crystal & symmetry & case & functional & remark & result \\
\hline
trigonal Sc$_{10}$Ge$_6$N & No. 162 & - & DFT-r2SCAN & - & mass density 4.69 g/cc; cohesive energy E$_c$ 5.11 eV/atom; DOS(E$_F$) 0.454 per eV per atom \\
tetragonal cesium gold hydride Cs$_2$AuH$_2$ & No. 128 & - & r2SCAN+rVV10 & the magnetic order is undecided & maximum magnetic moment on an individual atom 0.02 μ_B; volume magnetization μ$_{0M}$ 0.03 T; unsigned degree of spin polarisation at E$_F$ 27 % \\
monoclinic molybdenum cobalt arsenide Mo$_2$CoAs$_3$ & No. 11 & (001)-oriented surface, slab: large & RPBE & - & RPBE ΔE$_{ads}$(*H) -0.22 eV; RPBE ΔE$_{ads}$(*Cl) -0.59 eV; RPBE adsorption energy difference E$_{ads}$(H) − E$_{ads}$(Cl) 0.38 eV \\
orthorhombic lanthanum manganese silicide La$_3$MnSi$_5$ & No. 43 & - & DFT-r2SCAN & - & K$_0$ 84 GPa \\
CaB2C4 & Amm2 & - & the study of doping limits (r2SCAN, against HSE06's band edges) & - & p-type doping limit relative to the valence band maximum 0.25 eV; n-type pinning energy below the CBM -1.60 eV \\
GaCl2F & Ama2 & - & r2SCAN+rVV10 & - & average volume per atom 29 Å3/atom \\
orthorhombic titanium ruthenium oxide TiRu$_7$O$_{16}$ & No. 71 & - & DFT-r2SCAN & - & elongation of the Wulff shape 1.21; Wulff shape flatness 1.06; mean surface energy of the equilibrium morphology 1.31 J/m2; formation energy of a 5 nm nanoparticle -1.320 eV/atom; sphericity (Wulff construction) 0.88 \\
SmFe2Si2 & I4/mmm & - & DFT-r2SCAN & 4f moments left out & net spin moment 1.0 μB per atom \\
orthorhombic rhenium cobalt nitride Re$_5$CoN$_2$ & No. 25 & - & DFT-r2SCAN & - & formation energy per atom 0.0 eV/atom \\
MgHf(BO3)2 & R-3 & F on O's site & the study of a defect (r2SCAN, against HSE06's band edges, with one trapped carrier's self-interaction removed) & - & ΔH$_f$ of the defect at E$_F$ = E$_{VBM}$ + E$_g$/2 in its most favorable growth limit 0.83 eV \\
tetragonal manganese iron nitride MnFe$_3$N$_4$ & No. 115 & (203)-oriented surface & DFT-r2SCAN & - & γ$_{surf}$ 1.5 J/m2 \\
hexagonal La-Ni-Ir compound LaNi$_2$Ir$_3$ & No. 191 & (0001)-oriented surface, ISPIN = 1 & DFT-r2SCAN & - & γ$_{surf}$ 2.4 J/m2 \\
AuVO4 & Imma & - & DFT-r2SCAN & - & net spin moment 0.1 μB per atom \\
tetragonal lutetium cobalt boride LuCo$_2$B$_2$ & No. 139 & (105)-oriented surface, ISPIN = 1 & DFT-r2SCAN & - & γ$_{surf}$ 2.4 J/m2 \\
orthorhombic ZnBeSi$_2$N$_4$ & No. 26 & - & DFT-HSE06 & - & formation energy per atom -1.0 eV/atom \\
orthorhombic titanium tantalum germanide TiTaGe$_4$ & No. 22 & - & DFT-r2SCAN & - & net spin moment 0.0 μB per atom \\
tetragonal BaGeAs$_2$ & No. 122 & (211)-oriented surface & DFT-r2SCAN & may be polar & γ$_{surf}$ 0.6 J/m2 \\
rhombohedral TlO(OH) & No. 160 & - & DFT-HSE06 & - & calculated minimum direct energy gap 1.76 eV \\
rhombohedral Lu$_{16}$Ti$_{15}$SbO$_{56}$ & No. 166 & - & DFT-r2SCAN & - & average volume per atom 11 Å3/atom \\
ScZrCoAl3 & P-3m1 & - & DFT-r2SCAN & - & K$_0$ 116 GPa \\
orthorhombic titanium aluminum boride Ti$_4$AlB$_5$ & No. 63 & - & DFT (LDA) & - & average volume per atom 10 Å3/atom \\
rhombohedral NaBiNiTeO$_6$ & No. 146 & - & DFT-HSE06 & - & maximum magnetic moment on an individual atom 1.72 μ_B; volume magnetization μ$_{0M}$ 0.00 T; FM stabilisation energy against the most favourable competing order -8 meV per magnetic atom \\
LiMnPO4 & Cmcm & - & DFT-r2SCAN & - & elastic shear modulus 52 GPa; E-modulus 136 GPa \\
cubic platinum indium nitride Pt$_3$InN & No. 221 & (210)-oriented surface & DFT-r2SCAN & - & γ$_{surf}$ 0.1 J/m2 \\